N12 predicts that ordered Ga0.5Al0.5N in P4/mmm, No. 123 (+1.5% axial strain in the [100] direction) has an energy relative to the unstrained cell of 2.751 meV/atom and a uniaxial stress, positive in tension of 6.797 GPa.
PBEsol+D3 predicts that NaLi3H4Se4 in C2 has an electron effective mass of 0.37 electron masses.
TPSS predicts that HfMo2C2N in P3m1 has a density of states within about 0.2 eV of the Fermi level of 0.328 states/eV per atom.
r²SCAN+SOC gives MoGeC2 in P3m1, No. 156 (using the MoSiC2 cell parameters) a density of states within about 0.2 eV of the Fermi level of 0.385 states/eV per atom.
rVV10 predicts that ZrHf2S2Se4 in C2, No. 5 has a hole mass (harmonic mean over directions) of 0.485 m_e.
r²SCAN+rVV10 predicts that TiW2 in I4/mmm, No. 139 has a density of states within about 0.2 eV of the Fermi level of 0.943 states/eV per atom, a mean Fermi velocity of 4.358 10⁵ m/s, a Drude plasma energy (mean over directions) of 6.206 eV, a Drude plasma energy (in the basal plane) of 6.911 eV, a Drude plasma energy (along c) of 4.476 eV and a resistivity times mean free path, ρλ (mean over directions) of 6.862 10⁻¹⁶ Ω m².
r²SCAN+D3(BJ)-ATM gives Ti2NbN3 in Immm a density of states within about 0.2 eV of the Fermi level of 0.401 states/eV per atom.
PBEsol gives RbScO2 in P63/mmc, No. 194 (+1% axial strain in the [1-100] direction) an energy relative to the unstrained cell of 0.864 meV/atom and a uniaxial stress, positive in tension of 1.925 GPa.